Simulation summary

According to DD-PBE0 on HSE06 geometries, the Ca–N complex (Ca_Al–N_O) in sapphire (alumina) (charge -1, spin 1/2, about C1 symmetry, nucleus: Al with 5 O at 1.87 to 1.99 Å and 1 N at 1.90 Å, 1.9 Å from the atom with the most spin) (remark: the isotropic part lacks core polarization) has a ²⁷Al isotropic hyperfine coupling constant of -30.4 MHz and a ²⁷Al dipolar hyperfine coupling b (A∥ = a_iso + 2b) of 1.16 MHz.

According to HSE06, Be on Al's site in wurtzite AlN in P63mc (charge 0, spin 1/2, about C3v symmetry, nucleus: Al with 4 N at 1.89 to 1.90 Å, 2.83 Å from the atom with the most spin) (remark: the isotropic part lacks core polarization) has a ²⁷Al isotropic hyperfine coupling constant of 6.11 MHz and a ²⁷Al dipolar hyperfine coupling b (A∥ = a_iso + 2b) of 0.39 MHz.

At the PBEsol on HSE06 geometries level, the Al–Ge complex (Al_Y–Ge_Y) in cubic yttrium oxide in Ia-3 (charge 0, spin 1/2, on the Y site with 6 O at a mean 2.28 Å and the Y site with 6 O at a mean 2.28 Å, about C1 symmetry, nucleus: Al with 4 O at 1.82 to 1.89 Å, part of the defect, 3.87 Å from the atom with the most spin) (remark: this charge is never the stable one; the isotropic part lacks core polarization) shows a ²⁷Al isotropic hyperfine coupling constant of 0.44 MHz and a ²⁷Al dipolar hyperfine coupling b (A∥ = a_iso + 2b) of -0.25 MHz.

At the DD-PBE0 on HSE06 geometries level, Al on Hf's site next to W on Hf's site in HfZrO4 in Pc (polar orthorhombic phase, Hf and Zr in alternate (001) planes, charge 0, spin 1/2, about C1 symmetry, nucleus: Al with 6 O at 1.89 to 2.13 Å, part of the defect, 3.76 Å from the atom with the most spin) (remark: the isotropic part lacks core polarization) shows a ²⁷Al isotropic hyperfine coupling constant of -0.28 MHz and a ²⁷Al dipolar hyperfine coupling b (A∥ = a_iso + 2b) of 0.37 MHz.

At the r2SCAN on HSE06 geometries level, the Al–Ti complex (Al_Hf–Ti_Hf) in monoclinic hafnium oxide in P21/c (charge 0, spin 1/2, about C1 symmetry, nucleus: Al with 6 O at 1.85 to 2.10 Å, part of the defect, 2.1 Å from the atom with the most spin) (remark: a lower, rearranged state exists; the isotropic part lacks core polarization) shows a ²⁷Al isotropic hyperfine coupling constant of -15.4 MHz and a ²⁷Al dipolar hyperfine coupling b (A∥ = a_iso + 2b) of 0.69 MHz.